DFT results

K2NaRuF6 (P2_1/c, #14); r²SCAN; K 3p PDOS per atom integrated over occupied states 6.0; occupied K 3p band centre relative to the VBM -13.35 eV; Ru 4d PDOS per atom integrated over occupied states 6.0; occupied Ru 4d band centre relative to the VBM -2.38 eV; F 2p PDOS per atom integrated over occupied states 5.7; occupied F 2p band centre relative to the VBM -5.23 eV
La$_2$CoInBi (P4/mmm); r2SCAN+rVV10; La 5d PDOS per atom integrated over occupied states 2.2; centre of gravity of the occupied La 5d states with respect to the Fermi energy -2.43 eV; La 4f PDOS per atom integrated over occupied states 0.3; centre of gravity of the occupied La 4f states with respect to the Fermi energy -1.63 eV; Co 3d PDOS per atom integrated over occupied states 8.0; centre of gravity of the occupied Co 3d states with respect to the Fermi energy -2.09 eV
BaAg4Sn6 (P-6m2); r²SCAN; Ba 5p PDOS per atom integrated over occupied states 6.0; centre of gravity of the occupied Ba 5p states with respect to the Fermi energy -14.50 eV; Ag 4d PDOS per atom integrated over occupied states 9.8; centre of gravity of the occupied Ag 4d states with respect to the Fermi energy -5.41 eV; Sn 5s PDOS per atom integrated over occupied states 1.7; centre of gravity of the occupied Sn 5s states with respect to the Fermi energy -7.06 eV
W$_2$AlSi$_3$ (P4mm); r²SCAN; W 5d PDOS per atom integrated over occupied states 5.4; centre of gravity of the occupied W 5d states with respect to the Fermi energy -2.64 eV; Al 3p PDOS per atom integrated over occupied states 2.1; centre of gravity of the occupied Al 3p states with respect to the Fermi energy -4.31 eV; Si 3p PDOS per atom integrated over occupied states 2.7; centre of gravity of the occupied Si 3p states with respect to the Fermi energy -4.29 eV
SrCu$_2$Au$_3$ (P6/mmm); r²SCAN; Cu 3d PDOS per atom integrated over occupied states 9.8; centre of gravity of the occupied Cu 3d states with respect to the Fermi energy -2.73 eV; Au 5d PDOS per atom integrated over occupied states 9.8; centre of gravity of the occupied Au 5d states with respect to the Fermi energy -4.94 eV
Y$_4$CoSe$_2$S (P2/m); r²SCAN; Y 4d PDOS per atom integrated over occupied states 2.1; centre of gravity of the occupied Y 4d states with respect to the Fermi energy -2.98 eV; Co 3d PDOS per atom integrated over occupied states 7.9; centre of gravity of the occupied Co 3d states with respect to the Fermi energy -2.03 eV; Se 4p PDOS per atom integrated over occupied states 4.7; centre of gravity of the occupied Se 4p states with respect to the Fermi energy -4.51 eV
AgAl$_5$Te$_8$ (C2); r2SCAN+rVV10; Ag 4d PDOS per atom integrated over occupied states 9.9; occupied Ag 4d band centre relative to the VBM -3.59 eV; Al 3p PDOS per atom integrated over occupied states 1.8; Te 5s PDOS per atom integrated over occupied states 1.7; occupied Te 5s band centre relative to the VBM -11.21 eV; Te 5p PDOS per atom integrated over occupied states 4.4
Tl3InO3 (P21/m); r2SCAN+rVV10; Tl 6s PDOS per atom integrated over occupied states 1.6; occupied Tl 6s band centre relative to the VBM -3.89 eV; Tl 6p PDOS per atom integrated over occupied states 0.9; occupied Tl 6p band centre relative to the VBM -3.14 eV; In 5s PDOS per atom integrated over occupied states 0.6; occupied In 5s band centre relative to the VBM -4.98 eV
CsAlGeO$_4$ (Imm2); r²SCAN; Cs 5p PDOS per atom integrated over occupied states 5.9; occupied Cs 5p band centre relative to the VBM -6.16 eV; Al 3p PDOS per atom integrated over occupied states 0.7; occupied Al 3p band centre relative to the VBM -2.97 eV; Ge 4s PDOS per atom integrated over occupied states 0.5; occupied Ge 4s band centre relative to the VBM -7.28 eV
Ta$_4$InSnC$_2$ (P$\bar{6}$m2); r²SCAN; Ta 5d PDOS per atom integrated over occupied states 4.0; centre of gravity of the occupied Ta 5d states with respect to the Fermi energy -3.57 eV; In 5s PDOS per atom integrated over occupied states 1.1; centre of gravity of the occupied In 5s states with respect to the Fermi energy -6.30 eV; In 5p PDOS per atom integrated over occupied states 2.2; centre of gravity of the occupied In 5p states with respect to the Fermi energy -3.66 eV
CoSn$_2$Br$_6$ (C2/c); r2SCAN+U+rVV10; Co 3d PDOS per atom integrated over occupied states 7.3; occupied Co 3d band centre relative to the VBM -4.10 eV; Sn 5s PDOS per atom integrated over occupied states 1.9; occupied Sn 5s band centre relative to the VBM -5.16 eV; Sn 5p PDOS per atom integrated over occupied states 1.5; Br 4p PDOS per atom integrated over occupied states 5.4
Y$_3$Mg$_3$PdCuAg (P$\bar{6}$); r²SCAN; Y 4d PDOS per atom integrated over occupied states 2.3; centre of gravity of the occupied Y 4d states with respect to the Fermi energy -1.73 eV; Pd 4d PDOS per atom integrated over occupied states 9.3; centre of gravity of the occupied Pd 4d states with respect to the Fermi energy -3.49 eV; Cu 3d PDOS per atom integrated over occupied states 9.8; centre of gravity of the occupied Cu 3d states with respect to the Fermi energy -3.14 eV
Y$_3$AlTiS$_7$ (P6$_3$); r²SCAN; Y 4d PDOS per atom integrated over occupied states 1.7; Al 3p PDOS per atom integrated over occupied states 1.6; Ti 3d PDOS per atom integrated over occupied states 2.9; occupied Ti 3d band centre relative to the VBM -2.22 eV; S 3p PDOS per atom integrated over occupied states 4.8; occupied S 3p band centre relative to the VBM -4.04 eV
Zr$_2$CoNi$_6$ (C2/m); r²SCAN; Zr 4d PDOS per atom integrated over occupied states 3.2; centre of gravity of the occupied Zr 4d states with respect to the Fermi energy -2.70 eV; Co 3d PDOS per atom integrated over occupied states 7.8; centre of gravity of the occupied Co 3d states with respect to the Fermi energy -2.45 eV; Ni 3d PDOS per atom integrated over occupied states 8.8; centre of gravity of the occupied Ni 3d states with respect to the Fermi energy -2.05 eV
Cu$_3$Au$_4$Al (I4/mmm); r²SCAN; Cu 3d PDOS per atom integrated over occupied states 9.8; centre of gravity of the occupied Cu 3d states with respect to the Fermi energy -2.63 eV; Au 5d PDOS per atom integrated over occupied states 9.7; centre of gravity of the occupied Au 5d states with respect to the Fermi energy -5.15 eV; Al 3p PDOS per atom integrated over occupied states 2.6; centre of gravity of the occupied Al 3p states with respect to the Fermi energy -4.56 eV
Cs$_3$Ge$_9$(NH$_3$)$_2$ (P2$_1$/c); r²SCAN; N 2p PDOS per atom integrated over occupied states 4.4; occupied N 2p band centre relative to the VBM -6.29 eV; H 1s PDOS per atom integrated over occupied states 0.5; occupied H 1s band centre relative to the VBM -8.10 eV
Na$_6$CaI$_8$ (Fm$\bar{3}$m); r2SCAN+rVV10; I 5p PDOS per atom integrated over occupied states 5.7; occupied I 5p band centre relative to the VBM -1.00 eV
CsNiVBr$_6$ (C2); r2SCAN+U+rVV10; Cs 5p PDOS per atom integrated over occupied states 6.0; occupied Cs 5p band centre relative to the VBM -7.21 eV; Ni 3d PDOS per atom integrated over occupied states 8.3; occupied Ni 3d band centre relative to the VBM -3.45 eV; V 3d PDOS per atom integrated over occupied states 3.4; occupied V 3d band centre relative to the VBM -1.61 eV
Ba3Ti2S7 (Cmmm); r2SCAN+rVV10; Ba 5p PDOS per atom integrated over occupied states 6.0; occupied Ba 5p band centre relative to the VBM -12.48 eV; Ti 3d PDOS per atom integrated over occupied states 2.7; S 3p PDOS per atom integrated over occupied states 5.0; occupied S 3p band centre relative to the VBM -2.27 eV
Hg$_4$AsI$_5$ (Cmce); r2SCAN+rVV10; Hg 5d PDOS per atom integrated over occupied states 9.9; occupied Hg 5d band centre relative to the VBM -6.29 eV; As 4s PDOS per atom integrated over occupied states 1.8; occupied As 4s band centre relative to the VBM -10.85 eV; As 4p PDOS per atom integrated over occupied states 3.9; I 5p PDOS per atom integrated over occupied states 5.5
AgZnPO$_4$ (silver zinc phosphate) (P2$_1$); r²SCAN; Ag 4d PDOS per atom integrated over occupied states 9.9; occupied Ag 4d band centre relative to the VBM -1.05 eV; Zn 3d PDOS per atom integrated over occupied states 9.9; occupied Zn 3d band centre relative to the VBM -4.63 eV; P 3p PDOS per atom integrated over occupied states 1.1; occupied P 3p band centre relative to the VBM -5.85 eV
La2Ni4SbAs3 (P-4m2); r²SCAN; La 5d PDOS per atom integrated over occupied states 2.3; La 4f PDOS per atom integrated over occupied states 0.2; centre of gravity of the occupied La 4f states with respect to the Fermi energy -1.89 eV; Ni 3d PDOS per atom integrated over occupied states 8.9; centre of gravity of the occupied Ni 3d states with respect to the Fermi energy -1.96 eV; Sb 5s PDOS per atom integrated over occupied states 1.5
C$_{14}$H$_{10}$CoN$_6$O$_4$ (Cc); r2SCAN+rVV10; Co 3d PDOS per atom integrated over occupied states 7.2; occupied Co 3d band centre relative to the VBM -1.77 eV; C 2p PDOS per atom integrated over occupied states 2.5; occupied C 2p band centre relative to the VBM -5.56 eV; O 2p PDOS per atom integrated over occupied states 4.7; occupied O 2p band centre relative to the VBM -4.80 eV
Hf3Zr (Imm2); r²SCAN; Hf 5d PDOS per atom integrated over occupied states 3.0; centre of gravity of the occupied Hf 5d states with respect to the Fermi energy -1.73 eV; Zr 4d PDOS per atom integrated over occupied states 3.1; centre of gravity of the occupied Zr 4d states with respect to the Fermi energy -1.71 eV
C$_{14}$H$_{13}$Cl$_2$NO$_4$ (P$\bar{1}$); r2SCAN+rVV10; C 2p PDOS per atom integrated over occupied states 2.6; occupied C 2p band centre relative to the VBM -4.70 eV; H 1s PDOS per atom integrated over occupied states 0.7; occupied H 1s band centre relative to the VBM -5.51 eV; O 2p PDOS per atom integrated over occupied states 4.5; occupied O 2p band centre relative to the VBM -3.45 eV
YPdF$_5$ (P$\bar{1}$); r²SCAN; Y 4d PDOS per atom integrated over occupied states 0.9; occupied Y 4d band centre relative to the VBM -4.72 eV; Pd 4d PDOS per atom integrated over occupied states 8.4; occupied Pd 4d band centre relative to the VBM -1.12 eV; F 2p PDOS per atom integrated over occupied states 5.6; occupied F 2p band centre relative to the VBM -4.18 eV
Ca3PtIn5 (P-62m); r²SCAN; Pt 5d PDOS per atom integrated over occupied states 9.1; centre of gravity of the occupied Pt 5d states with respect to the Fermi energy -3.15 eV; In 5s PDOS per atom integrated over occupied states 1.3; centre of gravity of the occupied In 5s states with respect to the Fermi energy -5.56 eV; In 5p PDOS per atom integrated over occupied states 2.5; centre of gravity of the occupied In 5p states with respect to the Fermi energy -2.27 eV
LaFeNi$_2$ (P6$_3$/mmc); r²SCAN; La 5d PDOS per atom integrated over occupied states 2.3; centre of gravity of the occupied La 5d states with respect to the Fermi energy -2.32 eV; La 4f PDOS per atom integrated over occupied states 0.2; centre of gravity of the occupied La 4f states with respect to the Fermi energy -1.75 eV; Fe 3d PDOS per atom integrated over occupied states 6.6; centre of gravity of the occupied Fe 3d states with respect to the Fermi energy -2.86 eV
NbNi$_{14}$Al (P4/mmm); r²SCAN; Nb 4d PDOS per atom integrated over occupied states 4.4; centre of gravity of the occupied Nb 4d states with respect to the Fermi energy -3.56 eV; Ni 3d PDOS per atom integrated over occupied states 8.8; centre of gravity of the occupied Ni 3d states with respect to the Fermi energy -2.23 eV; Al 3p PDOS per atom integrated over occupied states 2.6; centre of gravity of the occupied Al 3p states with respect to the Fermi energy -4.35 eV
C$_{11}$H$_{10}$AgF$_3$N$_6$O$_3$S (P$\bar{1}$); r2SCAN+rVV10; F 2p PDOS per atom integrated over occupied states 5.1; occupied F 2p band centre relative to the VBM -6.57 eV
Cs$_2$RbVBr$_6$ (Fm$\bar{3}$m); r2SCAN+U+rVV10; Br 4p PDOS per atom integrated over occupied states 5.6; occupied Br 4p band centre relative to the VBM -1.56 eV
Ag$_2$CdO$_4$ (I4$_1$/amd); r²SCAN; Ag 4d PDOS per atom integrated over occupied states 9.0; occupied Ag 4d band centre relative to the VBM -3.95 eV; Cd 4d PDOS per atom integrated over occupied states 9.9; occupied Cd 4d band centre relative to the VBM -6.82 eV; O 2p PDOS per atom integrated over occupied states 5.0; occupied O 2p band centre relative to the VBM -2.63 eV